First-principles data

| Compound | Space group | Case | Functional | Remark | Result |
|---|---|---|---|---|---|
| La5FeAg2 | Pbam | (100) surface, 9.1 Å film | DFT (LDA) | doubtful: it includes the strain energy of another functional's geometry | surface energy 0.76 J/m² |
| CaScAu₄ | - | film, in (110) orientation,, thickness ≈ 10 Å, Ag substituted for the outermost Au | hybrid DFT (HSE06) | - | average DOS within approximately ±0.2 eV of the Fermi level 0.464 states/eV per atom |
| PdNb₂Se₆ | C2/m | neutral Nb interstitial, 27-atom supercell | TASK | - | average DOS within approximately ±0.4 eV of the Fermi level 0.278 states/eV per atom |
| Ca₂MgPd₄Sb₃ | P4̄m2 | - | DFT (PBEsol) | - | average DOS within approximately ±0.4 eV of the Fermi level 0.474 states/eV per atom |
| NbWV2O8 | Cm | F substituting for O (site 4 of 8), 1 in 24 | DFT (PBEsol) | - | energy of substitution 0.62 eV |
| VTe4 | P4/mcc | (100) surface, 19.1 Å film | DFT (PBEsol) | doubtful: the cells may differ in a second way, such as a distortion that only some of them made, so their differences needn't come from the stated change | shortest interatomic distance 2.710 angstrom |
| Co₃Sn₇ | Im3̄m | Ga-on-Sn substitution (7-fold site), 1 out of 28 | PET-OMAD-S (machine-learned potential) | - | energy of substitution -0.34 eV |
| Zr2MoRh | Fm-3m | neutral Zr-on-Rh antisite, 32-atom cell | DFT (r2SCAN) | doubtful | average DOS within approximately ±0.4 eV of the Fermi level 0.659 states/eV per atom |
| Mg₅RhAg | P4/mmm | neutral Rh monovacancy, 28-atom supercell | DFT (PBEsol) | - | average DOS within approximately ±0.4 eV of the Fermi level 0.427 states/eV per atom |
| Ag₂ZnSiO₄ | Pc | - | AM05+U | - | theoretical width of the largest electronic gap close to EF 0.690 eV; theoretical energy gap between occupied and unoccupied states 0.690 eV |
| Y₂Rh₂Au | P4/mbm | - | DFT (PBEsol) | - | atomic volume 19.5 A^3/atom |
| Sc₂CuAl | P4/mmm | neutral Al monovacancy, 32-atom supercell, referenced to the pure elements | hybrid DFT (HSE06) | doubtful: it includes the strain energy of another functional's geometry | defect formation energy 2.08 eV |
| UPdSn | P6₃/mmc | neutral Sn monovacancy, 36-atom supercell | DFT (PBEsol) | - | average DOS within approximately ±0.4 eV of the Fermi level 1.564 states/eV per atom; spin polarization near the Fermi level 53.16 %; net spin magnetization integrated over the cell 31.57 μB; highest spin moment of any atom 2.063 μB |
| PdIrTe3 | Cmc21 | - | DFT (LDA) | - | average DOS within approximately ±0.2 eV of the Fermi level 0.581 states/eV per atom |
| SnSi₅Ge₆ | P2 | neutral Si interstitial, 24-atom supercell | DFT (LDA) | doubtful | net spin magnetization integrated over the cell 0.000 μB |
| Y9In3N2 | P-3m1 | Cl substituting for N, 1 in 4 | BEEF-vdW | - | average DOS within approximately ±0.4 eV of the Fermi level 0.752 states/eV per atom |
| Hf₂Ni₂Si₃ | P2₁/m | neutral Si monovacancy (6-fold site), 28-atom supercell | DFT (r2SCAN) | - | average DOS within approximately ±0.4 eV of the Fermi level 0.416 states/eV per atom |
| Pt₃CuAl₆ | P3m1 | neutral Pt interstitial, 40-atom supercell | DFT (r2SCAN) | - | average DOS within approximately ±0.4 eV of the Fermi level 0.175 states/eV per atom |
| Fe8Pt | I4/mmm | - | PET-OMat-S (machine-learned potential) | - | bulk modulus 155 GPa |
| CaMnF₆(010) surface | C2/m | thickness t = 8.6 Å | vdW-DF-cx | - | net spin moment 0.38 μ_B/atom |
| Fe₄Pt₃Cu₂ | C2/m | - | PET-OMat-S (machine-learned potential) | - | polycrystalline shear modulus in the Voigt-Reuss-Hill approximation 65.09 GPa; Young's modulus (Voigt–Reuss–Hill average) 171.2 GPa; highest Γ-point phonon frequency of the simulation cell 234.0 cm⁻¹; Poisson's ratio (Hill) 0.315; speed of sound (longitudinal, polycrystalline) 4.316 km/s; S-wave velocity of the polycrystalline material 2.242 km/s |
| KTlCl₂ | R3̄m | neutral Tl monovacancy, 28-atom supercell, referenced to the pure elements | DFT (PBEsol) | - | defect formation energy 2.37 eV |
| LaNi2Pt2Ga6 | Amm2 | - | OFR2 | - | atomic volume 15.8 A^3/atom |
| rocksalt ScP | - | S-on-P substitution, 1 out of 27 | DFT (PBEsol) | - | average DOS within approximately ±0.4 eV of the Fermi level 0.148 states/eV per atom |
| Mg2TiIn3S8 | R-3m | neutral Mg vacancy, 28-atom cell | DFT (LDA) | - | net spin magnetization integrated over the cell 0.000 μB; highest spin moment of any atom 0.000 μB |
| Rb₇Au₅O₂ | Immm | N-on-O substitution, 1 out of 4 | DFT (LDA) | - | net spin magnetization integrated over the cell 1 μB; highest spin moment of any atom 0.635 μB |
| Mg2In4Ga | P1 | Sn substituting for In (site 8 of 8), 1 in 16 | SG4 | - | average DOS within approximately ±0.4 eV of the Fermi level 0.412 states/eV per atom |
| InAl₂As₂Sb | I4̄m2 | - | DFT (PBEsol) | - | mh* (harmonic average over directions) 0.130 m₀; polycrystalline shear modulus in the Voigt-Reuss-Hill approximation 31.26 GPa; Young's modulus (Voigt–Reuss–Hill average) 79.84 GPa; C11 108.1 GPa; C12 25.84 GPa |
| L12 TaRh₃ | - | Bi-on-Ta substitution, 1 out of 8 | DFT (LDA) | doubtful: it includes the strain energy of another functional's geometry | energy of substitution 2.54 eV |
| α-FeSO₄ | - | neutral Fe monovacancy, 36-atom supercell | r2SCAN+rVV10 | - | theoretical width of the largest electronic gap close to EF 0.909 eV; theoretical energy gap between occupied and unoccupied states 0.000 eV |
| Ir₂Pt | Cmcm | Co-on-Pt substitution, 1 out of 12 | DFT (r2SCAN) | doubtful | net spin magnetization integrated over the cell 3.185 μB |
| Tl₅Br₄I | I4/mmm | - | hybrid DFT (HSE06) | - | theoretical bandgap energy 2.46 eV |